DFT results

| Compound | Case | Functional | Lowest optical phonon at the zone centre (negative if imaginary) [cm⁻¹] |
|---|---|---|---|
| Rh2O3(II)-type In2O3 | +1.5% equibiaxial strain in (010) | PET-OMat-S (machine-learned potential) | 93.06 |